Simulation summary

According to PBEsol ΔSCF on r2SCAN+rVV10 geometries, a Si atom (in C3H7Cl2Si; bonded to C and 2 Cl, and to O of the surface) of the adsorbed product of the step O-H* + Si(nPr)Cl3 → O-Si(nPr)Cl2* + HCl on amorphous SiO2 surface at a coverage of 4.1 OH per nm² (coverage 0.69 per nm²) (remark: not checked against measurements; one small patch, and a learned potential made the glass; the surface is metastable, as it has a lower form; the product may have lower forms) has a core-level Si 2p3/2 binding-energy shift (relative to Si bonded to C and 3 Cl in gaseous Si(nPr)Cl3) of -0.48 eV. At the HSE06 ΔSCF on r2SCAN+rVV10 geometries level, a Si atom (in Cl3Si; bonded to 3 Cl, and to O of the surface) of the adsorbed product of the step O-H* + SiCl4 → O-SiCl3* + HCl on (-111)-oriented monoclinic ZrO2 after surface hydroxylation (4.5 × 10¹⁴ OH/cm² in bridging sites) (coverage 0.75 per nm²) (remark: not checked against measurements; the product may have lower forms) shows a core-level Si 2p3/2 binding-energy shift (relative to Si bonded to 4 Cl in gaseous SiCl4) of -2.17 eV. At the HSE06 ΔSCF on r2SCAN+rVV10 geometries level, a Si atom (in SiH3; bonded to 3 H, and to O of the surface) of reacted SiH4 (split into SiH3 (on Hf and O) and H (on Hf)) on bare monoclinic HfO2(001) (coverage 0.95 per nm²) (remark: not checked against measurements; the surface is metastable, as it has a lower form; other products may be lower) shows a core-level Si 2p3/2 binding-energy shift (relative to Si bonded to 4 H in gaseous SiH4) of 0.52 eV. At the RPBE ΔSCF on r2SCAN+rVV10 geometries level, a Si atom (bonded to 3 H and N, and to 2 Cu of the surface) of intact adsorbed SiH3(NiPr2) on clean Cu(111) (coverage 1.14 per nm²) (remark: not checked against measurements; at best metastable, as a reacted form is lower) shows a core-level Si 2p3/2 binding-energy shift (relative to Si bonded to 3 H and N in gaseous SiH3(NiPr2), after adding the adsorbate-free surface's work function) of -1.27 eV. At the r2SCAN ΔSCF on r2SCAN+rVV10 geometries level, a Si atom (in SiH; bonded to H, and to O and 3 Ru of the surface; one of 2 alike) of reacted Si2H6 (split into 2 × SiH2 (on O and Ru) and 2 × H (on Ru)) on (2×2)-O_hcp/Ru(0001) at θ_O = 0.25 (coverage 0.99 per nm²) (remark: not checked against measurements; other products may be lower) shows a core-level Si 2p3/2 binding-energy shift (relative to Si bonded to 3 H and Si in gaseous Si2H6, after adding the adsorbate-free surface's work function) of -0.66 eV, an initial-state part of the Si 2p3/2 shift (relative to Si bonded to 3 H and Si in gaseous Si2H6, after adding the adsorbate-free surface's work function) of 2.14 eV and a final-state (screening) part of the Si 2p3/2 shift (relative to Si bonded to 3 H and Si in gaseous Si2H6, after adding the adsorbate-free surface's work function) of -2.80 eV. At the HSE06 ΔSCF on r2SCAN+rVV10 geometries level, a Si atom (in H8NSi3; bonded to 2 H and N, and to O of the surface) of reacted trisilylamine (split into H8NSi3 (on O and Zn) and H (on Ga)) on bare a-InGaZnO4 surface (coverage 0.86 per nm²) (remark: not checked against measurements; one small patch, and a learned potential made the glass; other products may be lower) shows a core-level Si 2p3/2 binding-energy shift (relative to Si bonded to 3 H and N in gaseous SiH3(NSi2H6)) of 0.60 eV. According to HSE06 ΔSCF on r2SCAN+rVV10 geometries, a Si atom (in C4H13N2Si; bonded to H and 2 N, and to N of the surface) of the adsorbed product of the step N-H* + SiH(NMe2)3 → N-SiH(NMe2)2* + HNMe2 on β-Si3N4(0001) with 6.0 NH2 and 6.0 NH per nm² (coverage 0.67 per nm²) (remark: not checked against measurements; the product may have lower forms) has a core-level Si 2p3/2 binding-energy shift (relative to Si bonded to H and 3 N in gaseous SiH(NMe2)3) of -1.06 eV. According to RPBE ΔSCF on r2SCAN+rVV10 geometries, a Si atom (in C3H9Si; bonded to 3 C, and to O of the surface) of reacted SiMe3(OMe) (split into C3H9Si (on O) and CH3O (on Mo)) on Mo(110), with half a layer of O in threefold hollows (2×1) (coverage 0.89 per nm²) (remark: not checked against measurements; other products may be lower) has a core-level Si 2p3/2 binding-energy shift (relative to Si bonded to O and 3 C in gaseous SiMe3(OMe), after adding the adsorbate-free surface's work function) of -0.22 eV. At the r2SCAN ΔSCF on r2SCAN+rVV10 geometries level, a Si atom (in C4H13NSi2; bonded to N and 2 C, and to Ir of the surface; one of 2 alike) of reacted SiMe3(NHSiMe3) (split into C4H13NSi2 (on Ir) and 2 × CH3 (on Ir)) on bare Ir(111) (coverage 0.98 per nm²) (remark: not checked against measurements; other products may be lower) shows a core-level Si 2p3/2 binding-energy shift (relative to Si bonded to N and 3 C in gaseous SiMe3(NHSiMe3), after adding the adsorbate-free surface's work function) of -0.05 eV, an initial-state part of the Si 2p3/2 shift (relative to Si bonded to N and 3 C in gaseous SiMe3(NHSiMe3), after adding the adsorbate-free surface's work function) of 2.37 eV and a final-state (screening) part of the Si 2p3/2 shift (relative to Si bonded to N and 3 C in gaseous SiMe3(NHSiMe3), after adding the adsorbate-free surface's work function) of -2.42 eV. At the RPBE ΔSCF on r2SCAN+rVV10 geometries level, a Si atom (in ClH2Si; bonded to 2 H and Cl, and to Si of the surface) of reacted SiH2Cl2 (split into ClH2Si (on Ni and Si) and Cl (on Si)) on clean (010) face of orthorhombic NiSi (Pnma, shortest axis b) (coverage 0.89 per nm²) (remark: not checked against measurements; the thin slab distorts; the surface is metastable, as it has a lower form; other products may be lower) shows a core-level Si 2p3/2 binding-energy shift (relative to Si bonded to 2 H and 2 Cl in gaseous SiH2Cl2, after adding the adsorbate-free surface's work function) of -3.48 eV. According to RPBE ΔSCF on r2SCAN+rVV10 geometries, a Si atom (in H5NSi3; bonded to H and N, and to 3 Co of the surface) of reacted trisilylamine (split into H8NSi3 (on Co) and H (on Co)) on clean Co(0001) (coverage 1.19 per nm²) (remark: not checked against measurements; other products may be lower) has a core-level Si 2p3/2 binding-energy shift (relative to Si bonded to 3 H and N in gaseous SiH3(NSi2H6), after adding the adsorbate-free surface's work function) of -1.90 eV. At the RPBE ΔSCF on r2SCAN+rVV10 geometries level, a Si atom (in SiH3; bonded to 3 H, and to Si and Ti of the surface) of reacted Si2H6 (split into 2 × SiH3 (on Si and Ti)) on TiSi2(001) (Strukturbericht C54, clean surface) (coverage 0.64 per nm²) (remark: not checked against measurements; the thin slab distorts; the surface is metastable, as it has a lower form; other products may be lower) shows a core-level Si 2p3/2 binding-energy shift (relative to Si bonded to 3 H and Si in gaseous Si2H6, after adding the adsorbate-free surface's work function) of -2.85 eV. According to RPBE ΔSCF on r2SCAN+rVV10 geometries, a Si atom (bonded to 3 H and N) of intact adsorbed SiH3(NEt2) on clean RuAl(110) (coverage 1.00 per nm²) (remark: not checked against measurements; at best metastable, as a reacted form is lower; the hole is probably overscreened in this small cell; a charge-transfer final state, so the main line may lie higher) has a core-level Si 2p3/2 binding-energy shift (relative to Si bonded to 3 H and N in gaseous SiH3(NEt2), after adding the adsorbate-free surface's work function) of -0.57 eV. At the r2SCAN ΔSCF on r2SCAN+rVV10 geometries level, a Si atom (in C6H19N2Si, which has no bond to the surface; bonded to 2 N and 2 C) of reacted SiMe2(NMe2)2 (turned into C6H19N2Si (with H from the slab, with no bond to the surface)) on hydroxylated (001) surface of anatase TiO2 with 4.7 terminal OH groups per nm² (coverage 0.78 per nm²) (remark: not checked against measurements; the real surface's full reconstruction is left out; other products may be lower) shows a core-level Si 2p3/2 binding-energy shift (relative to Si bonded to 2 N and 2 C in gaseous SiMe2(NMe2)2) of 1.47 eV, an initial-state part of the Si 2p3/2 shift (relative to Si bonded to 2 N and 2 C in gaseous SiMe2(NMe2)2) of 2.33 eV and a final-state (screening) part of the Si 2p3/2 shift (relative to Si bonded to 2 N and 2 C in gaseous SiMe2(NMe2)2) of -0.86 eV. According to PBEsol ΔSCF on r2SCAN+rVV10 geometries, a Si atom (bonded to N and 3 C; one of 2 alike) of intact adsorbed SiMe3(NHSiMe3) on clean Rh(111) (coverage 1.01 per nm²) (remark: not checked against measurements; at best metastable, as a reacted form is lower) has a core-level Si 2p3/2 binding-energy shift (relative to Si bonded to N and 3 C in gaseous SiMe3(NHSiMe3), after adding the adsorbate-free surface's work function) of -0.49 eV. At the HSE06 ΔSCF on r2SCAN+rVV10 geometries level, a Si atom (in C3H9Si; bonded to 3 C, and to O of the surface) of the adsorbed product of the step O-H* + SiMe3(NMe2) → O-SiMe3* + HNMe2 on dimer-reconstructed Si0.5Ge0.5(100) bearing OH on Si and H on Ge in all dimers, in an alternating left-right pattern along the row (coverage 0.82 per nm²) (remark: not checked against measurements; one random arrangement of the alloy; the product may have lower forms) shows a core-level Si 2p3/2 binding-energy shift (relative to Si bonded to N and 3 C in gaseous SiMe3(NMe2)) of -0.35 eV.